Simulation summary

## monoclinic HfO2 [P21/c], Ti on Hf's site next to a vacancy of O, charge +1, spin 1/2, on the O site with 3 Hf at a mean 2.08 Å, about C1 symmetry
DD-PBE0 on HSE06 geometries results
net spin on all the Hf atoms: 0.03 electrons
net spin on all the O atoms: 0.10 electrons
net spin on all the Ti atoms: 0.87 electrons